Cu2InAlO4 (C2/m, no. 12) | PBE+U+D3 | mean electron effective mass: 0.46 m_e
VNbSiN (R3m, no. 160), P = 1.5 GPa | SCAN | density of states within about 0.2 eV of the Fermi level: 0.910 states/eV per atom | mean Fermi velocity: 2.990 10⁵ m/s